{"compound": "Nb5B6", "space_group": "Cmmm", "method": "r2SCAN", "E_form [eV/atom]": -0.84}
{"compound": "BiCuAg2", "space_group": "P3m1", "system": "at 2.5 GPa", "method": "PET-OMAD-S (machine-learned potential)", "atomic volume [A^3/atom]": 18.7}
{"compound": "VGeSi", "space_group": "Fdd2", "method": "SevenNet-l3i5 (machine-learned potential)", "E_form [eV/atom]": -0.30}
{"compound": "In3GaO6", "space_group": "R32", "method": "PBE+D3(BJ)", "remark": "doubtful: it includes the strain energy of another functional's geometry", "E_form [eV/atom]": -1.61}
{"compound": "Nb2Pd3Se8", "space_group": "Pbam", "system": "under biaxial strain of -2% in the (001) plane", "method": "r2SCAN", "average electron effective mass [mₑ]": 0.53}
{"compound": "Ga8CuSc2", "space_group": "P4/mmm", "system": "using the Lu2CuGa8 cell parameters", "method": "r2SCAN", "DOS near EF (about ±0.4 eV) [states/eV per atom]": 0.368}
{"compound": "Sr2RuSnO6", "space_group": "P4/mmm", "method": "vdW-DF-cx", "magnetization M [Bohr magnetons per atom]": 0.00}
{"compound": "ScInGa2O6", "space_group": "R3", "system": "+1.5% biaxial strain in the (0001) plane", "method": "PBEsol", "remark": "doubtful", "hole effective mass (harmonic mean over directions) [mₑ]": 2.340}
{"compound": "InNiZrF7", "space_group": "Cmcm", "method": "PBE+U", "magnetization M [Bohr magnetons per atom]": 0.20}
{"compound": "alpha-Ta2C", "space_group": "P-3m1", "system": "-1.5% biaxial strain in the (0001) plane, other dimensions held", "method": "LDA", "lowest optical phonon frequency at Γ (imaginary shown as negative) [cm⁻¹]": 137.1}
{"compound": "H2CdGeO4", "space_group": "Pm", "system": "under biaxial strain of +1% in the (001) plane, other dimensions fixed", "method": "PBEsol", "hole effective mass (harmonic mean over directions) [mₑ]": 1.517}
{"compound": "Ni3Pt3Sb2", "space_group": "P-4m2", "method": "r2SCAN+rVV10", "DOS near EF (about ±0.2 eV) [states/eV per atom]": 0.866}